Simulation summary

Crystal & Symmetry & System & Functional & Remark & Result & lab value \\
\hline
TaC & Fm-3m & Re_Ta & RPBE on r2SCAN geometries & not checked against measurements & heat of solution of rhenium (references: bulk Re and bulk Ta) 2.82 eV & - \\
alpha-quartz SiO2 & - & Zr_Si–O_i pair, net spin 2 μB at charge +2 and 1 μB at charge +1 & HISS & it has rearranged away from the named sites; from an extrapolated curve; such values missed their lab check & energy released on relaxing charge state +2 from the equilibrium geometry of charge state +1 to its own 2.64 eV & - \\
amorphous SiBCN with 8% H (modelled as Si28B24N54C8H10) & - & reaction B-C + CH3OH → B-OCH3 + H-C of one molecule with one B-C bond, at one 1.42 Å bond picked for a low product, with the attacked B bonded to 1 N and 1 C, and the leaving C to 1 B and 2 Si at angles of 117° and 125° to the bond & r2SCAN+rVV10 & this method missed its lab check on reaction energies; the glass is a bond-switching model; this glass's gap and easiest reactions may be those of defects; the molecule splits at another bond first; the attacked bond doesn't fully break & net reaction energy E_rxn (reference: molecule in vacuum and empty glass matrix, negative values favorable) -2.27 eV & - \\
O-vacancy defect near the interface between Al2O3 and GaN(0001) & - & 4.8 Å into the amorphous Al2O3 from interface 1, the Ga face, (0001), of GaN against Al2O3 & HISS & one site in one model; includes a wider rearrangement of the stack; the defect moves or rebonds away from this site; a lower structure may be missing; the same calculation in HSE06 missed its lab check & trap energy ET − EV for the +2/0 transition, with respect to the GaN valence band 3.52 eV & - \\
HCl adsorbate on Si-terminated NiSi2(111) bearing 7.8 H atoms nm⁻² & - & 1.15 nm² cell & optB88-vdW//rev-vdW-DF2 & the same calculation in rev-vdW-DF2 missed its lab check on clean surfaces & adsorption energy ΔE_ads (exothermic negative) -0.18 eV; ΔE_ads relative to the clean surface (positive = weaker adsorption) 0.05 eV & - \\
a-InGaZnO (In:Ga:Zn = 2:1:2) & - & In atom (with a share of the trapped electrons; neighbours O at 2.14, 2.20 and 2.27 Å; nearest metal In at 2.84 Å; 3.62 Å from the defect) at interstitial H (charge -1; as a hydroxyl; nearest metals Zn at 2.5 Å, In at 2.7 Å, In at 2.8 Å, In at 3.0 Å and Zn at 3.1 Å) & r²SCAN & such values missed their lab check, which had only other elements; a learned potential made the glass; metals trap two of the electrons, and in HSE06 such forms are almost never as stable as charge +1; includes a lasting rearrangement of the glass & C_Q(¹¹⁵In) -306 MHz; electric field gradient asymmetry parameter 0.67 & - \\
enolic hexafluoroacetylacetone on pristine platinum(111) & - & coverage 0.94 per nm², intact & r2SCAN+rVV10 & - & E_def,surf 0.39 eV; adsorbate strain energy (distortion/interaction analysis) 1.97 eV; interaction energy of the strained adsorbate and surface in the distortion/interaction analysis -4.02 eV; change in nonlocal dispersion energy on adsorption -0.88 eV & - \\
Mn substituting for Cu at the coincidence interface of Al-terminated θ-CuAl2(001) with N-terminated WC-type TaN(0001) & - & substituting on the most open Cu site, one solute atom per 1.08 nm², matched at 3:15 surface cells, rotated by 15°, TaN strained by 0.1% and -3.7% & r²SCAN & not checked against measurements; an idealized interface, with no sites tried inside the TaN & solute binding energy relative to a substitutional site in bulk CuAl2, negative if bound -0.34 eV & - \\
W & Im-3m & (312) facet, unreconstructed, vicinal to (211) & r2SCAN+rVV10 on rescaled PBEsol geometries & not checked against measurements & WF 4.54 eV & W (Im-3m): work function 4.3 eV (single crystal, cold field-emission tip) \\
amorphous Nb2O5 & - & reaction Nb-O + H2S → Nb-SH + H-O of one molecule with one Nb-O bond, at the bond with the lowest transition state found & rev-vdW-DF2 on r2SCAN+rVV10 geometries & barely checked against measurements; a learned potential made the glass; probably about 0.2 eV too low, to judge by coupled cluster on molecules; the search is unsure in glasses with a metal; the molecule may have easier ways to react; the attacked bond doesn't fully break; a higher saddle may lie on the way & Ea (from the molecule's lowest state next to the bond) 0.27 eV & - \\
Eu-doped antipolar orthorhombic Pbca Hf0.5Zr0.5O2 with 18.8% Eu on the cation sites and 4.69% charge-compensating O vacancies on the O sites & - & stress-free, one quasi-random Hf13Zr13Eu6O61 cell & r2SCAN+rVV10 & the antipolar phase is strongly distorted; a more distorted form of the stress-free antipolar phase is lower & average AIM (Bader) charge of Eu 2.21 e; average AIM (Bader) charge of Hf 2.72 e; average AIM (Bader) charge of Zr 2.68 e; average AIM (Bader) charge of O -1.37 e & - \\
vacant N site near the interface of Si3N4 on both polar faces of Al0.25Ga0.75N & - & 5.0 Å into the amorphous Si3N4 from interface 1, the metal face, (0001), of Al0.25Ga0.75N against Si3N4, at a site bonded to 3 Si & TASK & one site in one model; one charge is only metastable; the glass itself may hold the carrier; includes a wider rearrangement of the stack; its rebonding leaves an atom further out short of a bond; the same calculation in HSE06 missed its lab check & trap energy ET − EV for the +3/+1 transition, with respect to the Al0.25Ga0.75N valence band 0.58 eV & - \\
gaseous InH(NH3) & - & name: amminehydridoindium & binary-encounter-Bethe (BEB) theory on G0W0 levels//ωB97X-D3(BJ) & this method missed its lab check & maximum of the total ionization cross section σ_ion(E) for electron collisions 9.15 Å² & - \\
clean Ta(110) & - & surface Ta atom (bonded to 2 H and 10 Ta; level with the adsorbate-free surface's top heavy atom; one of 2 alike) beside reacted SiH3(NiPr2) (split into C6H14NSi (on Ta) and 3 × H (on Ta)), coverage 0.81 per nm² & r2SCAN+rVV10 & other products may be lower & smallest bonded Ta–H distance 1.99 angstrom; largest bond length d(Ta–H) 2.02 angstrom; smallest bonded Ta–Ta distance 2.80 angstrom; maximum bond distance r_max(Ta–Ta) 3.29 angstrom & - \\
anatase TiO2(001) ALD starting surface with 4.7 terminal hydroxyls (OH) per nm² & - & reaction O-H* + (O)2Ti(NMe2)2* → (O)3Ti(NMe2)* + HNMe2 (later ligand exchange; following O-H* + Ti(NMe2)4 → O-Ti(NMe2)3* + HNMe2 and then O-H* + O-Ti(NMe2)3* → (O)2Ti(NMe2)2* + HNMe2; the grafted Ti is bonded to two O of the surface), 1.28 nm² cell & RPBE//r2SCAN+rVV10 & not checked against measurements; other bonds change too; the proton has already passed before the step; the starting fragment isn't quite the equation's & energy change of reaction, final state = separated products 0.22 eV; E_rxn, adsorbed final state, no desorption -0.33 eV; product desorption energy 0.55 eV & - \\
CH3CHI adsorbed on Ru(0001) precovered with 2.5 acac per nm² & - & 1.59 nm² cell, acac: acetylacetonate & rev-vdW-DF2 & - & shortest interfacial C–Ru bond, adsorbate C to surface Ru 2.05 angstrom; shortest interfacial I–Ru bond, adsorbate I to surface Ru 2.73 angstrom; r_max(C–H), adsorbate-internal bonds 1.11 angstrom; intra-adsorbate C–C bond length 1.50 angstrom; intra-adsorbate C–I bond length 2.32 angstrom & - \\